Calculated properties

β-gallium sesquioxide [No. 12], complex of a H interstitial defect and C substituting for O, minimum-energy configuration at every charge state; HSE06 hybrid DFT (remark: a charge isn't stable at this strain; not checked against measurements); formation energy at -2% (001) biaxial strain relative to the unstrained crystal, charge state +1, Fermi level at the valence band maximum: 573 meV
gas-phase reaction HCHO → HCO + H; a collision-limit estimate on PBE0-D3(BJ) with Lindemann falloff (remark: not checked against measurements); log k upper limit (base 10, k in s⁻¹) at 300 °C and 100 Pa N2: -21.3
Si(CH3)3 adsorbed on the Pt (111) facet; rev-vdW-DF2 (remark: this method missed its lab check); energy of formation from CH4(g), SiH4(g) and H2(g): -0.92 eV
reaction Al(acac)* → Al* + acac* on Al-terminated RuAl(100), acac: acetylacetonate; optB88-vdW//rev-vdW-DF2 (remark: this method puts whole depositions too far uphill); reaction energy with each species adsorbed separately: 1.02 eV
amorphous Al2O3 layer between (110)-oriented molybdenum electrodes with an additional 6.2 oxygen atoms per square nanometre, O atom (bonded to 3 Al at 1.72 to 1.82 Å; 2.4 Å from the defect's centre; 3.5 Å into the amorphous Al2O3 from the electrode's outer plane) at an O vacancy (3.9 Å into the amorphous Al2O3 from the electrode's outer plane) in a stack; PBEsol ΔSCF on r2SCAN geometries (remark: atoms' shifts narrowly missed their lab check; one small model of the interface; the stack has a lower, rebuilt form; includes a wider rearrangement of the stack; the shift's zero is unsure by a few tenths of an eV); O 1s core-level shift relative to the mean binding energy 3 to 5.5 Å from the metal in defect-free amorphous Al2O3: 0.67 eV; initial-state contribution to the O 1s core-level shift relative to the average line 3 to 5.5 Å from the metal in defect-free amorphous Al2O3: 0.58 eV; O 1s final-state shift relative to the mean line of defect-free amorphous Al2O3 between 3 and 5.5 Å from the metal: 0.09 eV
indium zinc oxide (amorphous, 1 In per 2 Zn), O atom (bonded to 2 In and 1 Zn at 1.99 to 2.18 Å), melt-quench model no. 1, without defects; HSE06 on r2SCAN geometries (remark: such values missed their lab check; a learned potential made the glass); nuclear quadrupole coupling constant C_Q of ¹⁷O: 4.02 MHz
perovskite phase of CaHfO3, film orientation: (111), biaxial strain: +2%, SG: P21/c; r2SCAN+rVV10 (remark: not checked against measurements); effective coordination number of Hf: 6; largest deviation of Hf from its ideal lattice site: 0.00 angstrom; largest deviation of O from its ideal lattice site: 0.61 angstrom
the sublimation Zn2(C7H16NO)2(Et)2(s) → Zn2(C7H16NO)2(Et)2(g) (C7H16NO has SMILES CN(C)CCC(C)(C)[O-]), molecular crystal, space group P21/c, 2 formula units per primitive cell; rev-vdW-DF2 (remark: this method missed its lab check on differences between like compounds); zero-point energy change on sublimation: -3.2 kJ/mol
reaction Ti(CH3C(CH2)CH3)(N(CH3)2)2Cl* → Ti(N(CH3)2)2Cl* + CH3C(CH2)CH3* on Al-terminated γ-TiAl(110); r2SCAN+rVV10//rev-vdW-DF2 (remark: the same calculation in rev-vdW-DF2 missed its lab check; the program warned about an electronic state; the slab's lower magnetic state isn't used); intrinsic activation energy of the surface step, from the adsorbed reactant: 0.65 eV
Si(nPr)(OMe)3 adsorbed on α-cristobalite SiO2(101) with 4.9 single silanols per nm², 0.61 intact molecules per nm²; ωB97M-V//r2SCAN+rVV10 (remark: the same calculation in r2SCAN+rVV10 missed its lab check); adsorption energy (negative if bound): -1.15 eV
LaPd [No. 63], monocrystalline, zero surface specularity, mean over crystallographic orientations; r2SCAN + a Boltzmann size-effect model (remark: not checked against measurements; its bulk resistivity comes from a calculation that missed its lab check); electrical resistivity as a 5 nm thin film at 295 K: 36.7 μΩ cm; electrical resistivity as a 10 nm thin film at 295 K: 30.0 μΩ cm; electrical resistivity as a 20 nm thin film at 295 K: 26.7 μΩ cm; electrical resistivity as a 50 nm thin film at 295 K: 24.9 μΩ cm
gas-phase dissociation GeCl3(Me-amd)⁺ → GeCl2(Me-amd)⁺ + Cl, Me-amd: N,N'-dimethylacetamidinato; ωB97M-V//ωB97X-D3(BJ) (remark: not checked against measurements); dissociation energy D_0: 1.25 eV
gaseous CF2ClCF2Cl⁻, doublet, much stretched, anion of: 1,2-dichlorotetrafluoroethane; ωB97X-D3(BJ); least positive Hirshfeld spin population of any chlorine atom: 0.07; maximum Hirshfeld atomic spin population for Cl: 0.28; least positive Hirshfeld spin population of any carbon atom: 0.06; maximum Hirshfeld atomic spin population for C: 0.48; least positive Hirshfeld spin population of any fluorine atom: 0.00; maximum Hirshfeld atomic spin population for F: 0.05
wurtzite ZnO with Be on 4.17% of the cation sites, stress-free, one quasi-random Zn46Be2O48 cell; r2SCAN+rVV10; mean Z* of Zn normal to the c axis: 2.08 e; average Born effective charge of Zn, ∥ c: 2.13 e; mean Z* of Be normal to the c axis: 1.97 e; average Born effective charge of Be, ∥ c: 1.99 e; mean Z* of O normal to the c axis: -2.07 e; average Born effective charge of O, ∥ c: -2.13 e
gas-phase oxidative addition MoCp(CO)(NO) + HI → MoHCpI(CO)(NO); r2SCAN-D4//ωB97X-D3(BJ) (ωB97X-V for some structures) (remark: the same calculation in ωB97M-V missed its lab check on transition metals' reaction enthalpies); H(products) − H(reactants) at 298 K: -196.3 kJ/mol
slab model of the antipolar orthorhombic Pbca Hf0.5Zr0.5O2 (210) surface (free-standing, 3 cation layers), pristine surface, alternating planes of hafnium and zirconium, indexed using lattice parameters 10.0, 5.2 and 5.1 Å; r2SCAN+rVV10 (remark: not checked against measurements; it may have no barrier to the lower form; only metastable); ECN of cation layer 1 from each surface, averaged over the two sides: 4.9; ECN of cation layer 2 from each surface, averaged over the two sides: 6.6
CO* on Si-terminated TaSi2(10-12); r2SCAN+rVV10//rev-vdW-DF2 (remark: the same calculation in rev-vdW-DF2 missed its lab check on binding energies); adsorption free energy in the harmonic approximation at 200 °C and 10 Pa: -0.35 eV; adsorption free energy in the harmonic approximation at 300 °C and 10 Pa: -0.12 eV; adsorption free energy in the harmonic approximation at 400 °C and 10 Pa: 0.11 eV
splitting of surface-bound SiF3I into surface-bound SiF3 and one iodine adatom on the nickel/silicon-terminated (010) face of NiSi (b the shortest axis, c the longest); rev-vdW-DF2; Si-I separation at the saddle point for the dissociating bond: 2.55 angstrom; imaginary frequency of the transition state (magnitude, rigid slab): 87 cm^-1; q_ads(TS), net Bader charge: -0.11 e; ZPE(TS) − ZPE(reactant state): -0.02 eV
Al8Mo3 [No. 12], Al excess of 0.2 at.%, monoclinic cell setting with β = 101°; r2SCAN + dilute-defect thermodynamics (remark: this method missed its lab check on diffusion in compounds; a lower path may exist; uses lower magnetic states in which it wasn't relaxed); Q_eff (E_f + Em) for diffusion via Mo vacancies, ∥ a, 300 °C: 4.86 eV; Arrhenius activation energy of Da for the Al antisite-vacancy pair at 300 °C, including defect formation and migration: 5.66 eV; effective activation energy for divacancy-mediated diffusion along the a axis at 300 °C (formation + migration): 5.94 eV
F-covered amorphous HfO2 (6.7 F nm⁻²), band of the Hf-F stretch of F bonded to two Hf (mixed with the skeletal bend at Hf bonded to four F and three O; 2 modes per cell), cell area 1.2 nm²; r2SCAN+rVV10 (remark: one small patch, and a learned potential made the glass); mean bond length ⟨r⟩ of the stretching bonds: 2.067 angstrom; longitudinal Cartesian force constant between the bonded atoms: 9.4 eV/Å²
octafluorocyclobutane adsorbed on bare Ru(0001), coverage 0.99 per nm², intact; r2SCAN+rVV10; shortest nonbonded F···Ru distance between adsorbate F and surface Ru: 3.05 angstrom
wurtzite GaN with Sc on 33.3% of the cation sites, (0001) film at 0% biaxial strain, one quasi-random Ga32Sc16N48 cell, uniform polarization reversal through the layered hexagonal structure; DFT-LDA (remark: not checked against measurements); ferroelectric switching barrier: 308.5 meV per formula unit; end-point energy difference of the switching path (final minus initial) at fixed dopant arrangement: 0.6 meV per formula unit
gaseous SiMe3(OH), name: hydroxytrimethylsilane; ωB97X-D3(BJ); distance from the silicon centre to a ligand carbon atom: 1.870 angstrom; silicon–oxygen distance: 1.665 angstrom; smallest carbon–silicon–carbon angle: 109 degrees; maximum C–Si–C valence angle: 111 degrees; minimum bond angle θ(C–Si–O): 105 degrees; widest angle at silicon between Si–C and Si–O bonds: 110 degrees
reaction ScCp3* + H* → ScCp2* + CpH* on Al/Sc-terminated Al3Sc(111); rev-vdW-DF2 (remark: this method puts whole depositions too far uphill); reaction energy with each species adsorbed separately: -0.03 eV